Calculated properties

[r²SCAN] HfZrO4 [Pc], Mg on Hf's site next to N on O's site, polar orthorhombic phase, Hf and Zr in alternate (001) planes, charge +3, on the O site with 2 Hf at 2.04 to 2.13 Å and 1 Zr at 2.17 Å (remark: such values missed their lab check): initial-state chemical shift of the oxygen 1s binding energy, referenced to the perfect host, for the atom with the 3rd highest value among 4 distinct kinds located 3.2 Å from the centre of the defect = 0.08 eV, O 1s BE shift vs. defect-free bulk in the initial-state approximation (single atom 3.2 Å from the defect centre, 2nd highest in value of 4 environments at this distance) = 0.41 eV, initial-state O 1s core-level binding-energy shift relative to the perfect crystal (single atom 3.2 Å from the defect center, highest value among 4 inequivalent sites at that distance) = 0.63 eV, initial-state O 1s core-level binding energy shift relative to the pristine crystal for an atom 3.4 Å from the defect center = 0.67 eV, initial-state O 1s core-level binding energy shift relative to the pristine crystal for an atom 3.5 Å from the defect center = 0.73 eV, initial-state O 1s core-level binding energy shift relative to the pristine crystal for an atom 4.0 Å from the defect center = 0.72 eV
[r²SCAN] alpha-quartz SiO2 [P3221], vacancy of O, charge 0 (remark: such values missed their lab check): initial-state O 1s core-level binding energy shift relative to the pristine crystal for an atom 2.1 Å from the defect center = -0.01 eV, oxygen 1s initial-state core-level shift (CLS) in binding energy with respect to the pristine crystal, for the one atom with the lower value among 2 inequivalent types 2.4 Å from the center of the defect = -0.03 eV, mean O 1s BE shift vs. defect-free bulk in the initial-state approximation (2 atoms 2.4 Å from the defect centre, higher-valued of 2 groups at this distance) = 0.05 eV, initial-state O 1s core-level binding energy shift relative to the pristine crystal for an atom 2.5 Å from the defect center = -0.06 eV, initial-state O 1s core-level binding energy shift relative to the pristine crystal for an atom 2.6 Å from the defect center = -0.04 eV, initial-state O 1s core-level binding energy shift relative to the pristine crystal for an atom 3.3 Å from the defect center = 0.05 eV
[r²SCAN] m-HfO₂, Oᵢ-Si_Hf associate, O site (3 × Hf, 2.04–2.14 Å), q = -2 (remark: such values missed their lab check): initial-state O 1s core-level binding energy shift relative to the pristine crystal for an atom 5.5 Å from the defect center = -0.80 eV
[r²SCAN] InGaZnO₄ [P2/m], Zn_Ga-Ga_Zn associate, row-ordered Ga/Zn, charge state 0 (remark: such values missed their lab check): initial-state O 1s core-level binding energy shift relative to the pristine crystal for an atom 1.3 Å from the defect center = 0.15 eV, initial-state O 1s core-level binding energy shift relative to the pristine crystal for an atom 1.5 Å from the defect center = -0.02 eV, initial-state O 1s core-level binding energy shift relative to the pristine crystal for an atom 2.6 Å from the defect center = -0.27 eV, oxygen 1s initial-state core-level shift (CLS) in binding energy with respect to the pristine crystal, for the one atom with the lower value among 2 inequivalent types 2.7 Å from the center of the defect = -0.34 eV, initial-state O 1s core-level binding energy shift relative to the pristine crystal for an atom 2.7 Å from the defect center (higher value of 2 inequivalent site types at that distance) = 0.17 eV, initial-state O 1s core-level binding energy shift relative to the pristine crystal for an atom 2.8 Å from the defect center = 0.37 eV
[r²SCAN] monoclinic ZrO₂, S_O, O site (3 × Zr, 2.05–2.16 Å), q = +2 (remark: such values missed their lab check): initial-state O 1s core-level binding energy shift relative to the pristine crystal for an atom 4.3 Å from the defect center = 0.52 eV, initial-state O 1s core-level binding energy shift relative to the pristine crystal for an atom 4.6 Å from the defect center = 0.52 eV
[r²SCAN] beta-Ga2O3 [C2/m], Ta on Ga's site, charge +2, on the Ga site with 6 O at 1.94 to 2.07 Å (remark: such values missed their lab check): initial-state O 1s BE shift vs. the perfect crystal (avg. of 2 atoms, 1.9 Å from defect center) = 1.70 eV, oxygen 1s initial-state core-level shift (CLS) in binding energy with respect to the pristine crystal, for the one atom with the lower value among 2 inequivalent types 2.0 Å from the center of the defect = 1.07 eV, initial-state O 1s core-level binding energy shift relative to the pristine crystal for an atom 2.0 Å from the defect center (higher value of 2 inequivalent site types at that distance) = 1.57 eV, initial-state O 1s BE shift vs. the perfect crystal (avg. of 2 atoms, 2.1 Å from defect center) = 1.09 eV, initial-state O 1s core-level binding energy shift relative to the pristine crystal for an atom 3.3 Å from the defect center = 0.80 eV
[r²SCAN] corundum (Al₂O₃), Ge_Al-C_Al associate, charge state +2 (remark: such values missed their lab check): initial-state O 1s BE shift vs. the perfect crystal (avg. of 3 atoms, 1.7 Å from defect center) = 0.33 eV, initial-state O 1s BE shift vs. the perfect crystal (avg. of 3 atoms, 2.1 Å from defect center) = 3.24 eV, initial-state O 1s BE shift vs. the perfect crystal (avg. of 3 atoms, 3.1 Å from defect center) = 0.85 eV, initial-state O 1s BE shift vs. the perfect crystal (avg. of 3 atoms, 4.2 Å from defect center) = 0.81 eV, initial-state O 1s BE shift vs. the perfect crystal (avg. of 2 atoms, 4.3 Å from defect center) = 0.88 eV